Crystal, Space group, Case, Functional, Result
Sc3RuAl3Sn2, P-62m, "(10-10) surface, 12.0 Å film", vdW-DF-cx, density of states within about 0.2 eV of the Fermi level 0.491 states/eV per atom
D0a Ni3Nb, -, "(001) facet, 13.5 Å thick", r2SCAN, work function 4.25 eV